First-principles data

the gas-phase reaction SiH3(iBu) → SiH4 + Me2C=CH2
functional: transition-state theory on PBE0-D3(BJ)
remark: not checked against measurements
log10 of the first-order rate coefficient at the high-pressure limit, in s⁻¹, at 200 °C: -19.2
log10 of the first-order rate coefficient at the high-pressure limit, in s⁻¹, at 300 °C: -13.6
log10 of the first-order rate coefficient at the high-pressure limit, in s⁻¹, at 400 °C: -9.7

Y(OH)⁺ formation from gas-phase YO(OH) (e⁻ + YO(OH) → Y(OH)⁺ + O + 2e⁻)
functional: r2SCAN-D4//ωB97X-D3(BJ)
remark: not checked against measurements
0 K thermochemical threshold energy: 12.44 eV

single gas-phase pair of neutral Kr and Cs atoms, ΔE = E_pair − ΣE_atom, lowest electronic state identified
functional: scalar-relativistic Hartree-Fock
remark: not checked against measurements
interaction energy at a separation of 0.3 Å: 11445.4 eV
interaction energy at a separation of 0.35 Å: 7822.8 eV
interaction energy at a separation of 0.4 Å: 5380.8 eV
interaction energy at a separation of 0.45 Å: 3829.4 eV
interaction energy at a separation of 0.5 Å: 2828.1 eV
interaction energy at a separation of 0.6 Å: 1655.4 eV

reaction Mo((CH3)3CN)2(N(CH3)2)2* → Mo((CH3)3CN)(N(CH3)2)2* + (CH3)3CN* on Mo(110) precovered with 2.3 (CH3)3CN per nm², supercell area of 1.75 nm²
functional: rev-vdW-DF2
dTS(Mo-N), breaking bond: 3.43 Å
abs(ν_imag) at the TS, rigid slab: 103 cm⁻¹
net charge on the adsorbate at the saddle point (Bader partitioning): -1.32 e
ΔE_ZPE‡ for the forward reaction: 0.05 eV

iridium [Fm3̄m], In substituting for Ir at the unstable stacking fault for 1/6[112̄] slip on (111)
functional: RPBE on r2SCAN geometries
remark: not checked against measurements
E_seg at the site nearest the fault plane, negative for binding: -0.302 eV

the reaction CH3CH2CH2CH2* → CH3CH2CH2CH* + H* on N/Ti-terminated TiN(100)
functional: harmonic transition-state theory on RPBE//rev-vdW-DF2
200 °C forward rate constant, log10(k/s⁻¹): -9.9
300 °C forward rate constant, log10(k/s⁻¹): -6.0
400 °C forward rate constant, log10(k/s⁻¹): -3.2
log₁₀(k_−1/s⁻¹), reverse step, per site with θ = 1 for each reacting adsorbate, T = 300 °C: 7.0

a-InGaO (In:Ga = 1:5), O atom (bonded to 3 Ga; 1.78 Å from the defect) at interstitial H (charge +1; as a hydroxyl; nearest metals Ga at 2.3 Å, Ga at 2.6 Å, Ga at 2.6 Å, Ga at 2.7 Å and Ga at 2.9 Å)
functional: HSE06 on r2SCAN geometries
remark: such values missed their lab check; a learned potential made the glass
¹⁷O quadrupolar coupling constant C_Q: 3.80 MHz

product complex of the gas-phase protolysis Ni(CH2CHCH2)Cp + HI → NiCpI + CH3CHCH2, in the singlet electronic state
functional: ωB97M-V//ωB97X-D3(BJ)
remark: not checked against measurements
enthalpy relative to the separated reactants at 298 K: -122.5 kJ mol⁻¹

ruthenium monoaluminide [Pm3̄m], Cl randomly substituted for Ru, defect-to-lattice-site ratio 6.1:100, corresponding to 12% of the ruthenium positions
functional: DFT (PBEsol)
remark: many defects may have changed form on relaxing
d_min(Cl–Cl): 2.84 Å
minimum interatomic distance r_min for Cl-Ru pairs: 2.41 Å
minimum interatomic distance r_min for Cl-Al pairs: 2.28 Å
d_min(Ru–Ru): 2.78 Å
minimum interatomic distance r_min for Ru-Al pairs: 2.36 Å
d_min(Al–Al): 2.61 Å

amorphous InGaZnO4 of low density (4.75 g/cm³), 12 O atoms (those within 4 Å of the defect) at an O vacancy (charge 0; the missing O was bonded to 3 In and 1 Ga; nearest metals In at 2.0 Å, Ga at 2.0 Å, In at 2.2 Å, In at 2.5 Å and Zn at 3.5 Å)
functional: r2SCAN meta-GGA
remark: not checked against measurements; a learned potential made the glass
average initial-state O 1s core-level binding energy shift relative to the same atoms in the defect-free structure: -0.03 eV

gas-phase reaction HfCp(OiPr)3 → HfCpH(OiPr)2 + Me2CO
functional: PBE0-D3(BJ)
remark: not checked against measurements; the saddle lies below the separated products
single-step enthalpy barrier at 298 K: 199.3 kJ mol⁻¹
entropy of activation at 298 K and 1 bar (one step): 2 J/(mol K)

N-doped amorphous Ga-Zn-O (one N_O, Ga:Zn = 5:1), site: O, original bonds: O–Ga 1.83 Å, O–Ga 1.84 Å, O–Ga 1.92 Å
functional: r2SCAN meta-GGA
remark: a learned potential made the glass; not checked against measurements, and a related check on crystals missed; one site in one model
trap level Et − Ev (+/-): 0.42 eV

the reaction AlI4* → AlI3* + I* on Al-terminated θ-CuAl2(001)
functional: rev-vdW-DF2
remark: this method puts whole depositions too far uphill; an adsorbate has partly split
surface reaction energy ΔE, each adsorbate in its own cell: -0.03 eV

cobalt disilicide [Fm3̄m], Pt_Co
functional: r2SCAN + defect scattering theory
remark: not checked against measurements
Δρ0/c in the dilute limit: 2.54 μΩ cm per at.%

amorphous Al₂O₃ film on amorphous InGa₃Zn₂O₈, Ga atom (bonded to 4 O at 1.79 to 2.09 Å and 1 Cl at 2.52 Å; bonded to the added Cl; 0.5 Å into the amorphous InGa3Zn2O8 from the interface) at an O vacancy with added Cl (charge +1; 0.8 Å into the amorphous InGa3Zn2O8 from the interface) in a stack
functional: HSE06 ΔSCF
remark: atoms' shifts narrowly missed their lab check; one small model of the interface
XPS binding-energy shift of Ga 2p from the same atom's defect-free value: 0.85 eV

GeCl₂⁺ + OH⁻ channel in the electron-impact ion-pair dissociation of gas-phase GeCl₂(OH)
functional: CCSD(T)//ωB97X-D3(BJ)
remark: not checked against measurements
0 K thermochemical threshold energy: 10.60 eV

quartz (silicon(IV) oxide) [P3₂21], Hf_Si-Hᵢ associate, charge 0, spin 1/2, about C1 symmetry, nucleus: O with 2 Si at 1.61 Å, 2.46 Å from the atom with the most spin
functional: HSE06 hybrid DFT
remark: this charge is never the stable one
¹⁷O A_iso: -16.0 MHz
b(¹⁷O) in A∥ = a + 2b: -2.83 MHz
eQV_zz/h at the ¹⁷O nucleus: -5.39 MHz
EFG asymmetry (Vxx − Vyy)/Vzz: 0.22
spin-up minus spin-down electron count in the atom's Voronoi cell: 0.015 electrons
Ns↑ − Ns↓ in the atom's PAW sphere: 0.002 electrons

single F-for-O substitution in an amorphous oxide with cation composition In:Ga:Zn = 2:1:2
functional: r2SCAN meta-GGA
remark: a learned potential made the glass; not checked against measurements; some sites trap no further electrons; some of its traps are shallow in r2SCAN, and may ionise in a larger cell
standard deviation over sites of the Fermi level at which charge states +1 and -1 have equal formation energy: 0.26 eV

amorphous In-Ga-Zn-O (In:Ga:Zn = 1:3:6), O atom (bonded to 1 Ga and 2 Zn at 1.81 to 1.97 Å), defect-free quenched configuration #3
functional: HSE06 on r2SCAN geometries
remark: such values missed their lab check; a learned potential made the glass
¹⁷O quadrupolar coupling constant C_Q: 5.51 MHz

a Si dangling bond (backed by two N and one O) with added H near the interface of Si4O5N2 on Si(001), 1.9 Å into the amorphous Si4O5N2 from interface 1
functional: HSE06 hybrid DFT
remark: one site in one model; a lower structure may be missing; not checked against measurements
energy of the passivation reaction with respect to free H₂ molecules, for a Fermi level at the center of the Si bandgap (negative values exothermic): -1.26 eV

gas-phase dissociative ionization e⁻ + Te(vinyl)Cl → TeCl⁺ + C2H3 + 2 e⁻
functional: ωB97M-V//ωB97X-D3(BJ)
remark: not checked against measurements
0 K thermochemical threshold energy: 11.46 eV

reaction Rh(hfac)(CO)2* + O* → Rh(CO)2* + CF3C(O)2CHC(CF3)O* on Rh(111), hfac: hexafluoroacetylacetonate
functional: rev-vdW-DF2
remark: the saddle is only one stage's, and another may be higher; DFT didn't follow the whole path
dTS(Rh-O), breaking bond: 2.18 Å
length of the forming C-O bond in the transition state: 1.38 Å
abs(ν_imag) at the TS, rigid slab: 61 cm⁻¹
net charge on the adsorbate at the saddle point (Bader partitioning): -1.58 e
ΔE_ZPE‡ for the forward reaction: 0.00 eV

clean InP(110) surface, reaction H2S(g) → SH* + H* (dissociative adsorption; SH goes to the In atom and H to the P atom) at two bonded surface atoms (bare In and bare P), cell area 1.47 nm²
functional: r2SCAN+rVV10
remark: charges from the smooth valence density
AIM charge of the reacting P atom in the transition structure: -0.77 e
AIM charge of the reacting In atom in the transition structure: 0.96 e
AIM charge of the reacting S atom in the transition structure: -0.28 e
AIM charge of the reacting H atom in the transition structure: 0.10 e

rupture of the silicon–carbon bond of the low-k organosilicate model compound SiF₃-CH₃ by the F⁻ anion in an aqueous medium, 2 added explicit waters, c(etchant) = 1 mol/L, along the associative path
functional: LC-ωPBE-D3(BJ)/SMD//B3LYP-D4
remark: this method missed its lab check; no saddle was found, so a constrained structure stands in for it; in ωB97M-V/SMD it lies below a neighboring minimum, so is no barrier from that side
ΔG_TS1 relative to the sum of the isolated reactants (Si–F bond making, T = 25 °C): 33.4 kJ mol⁻¹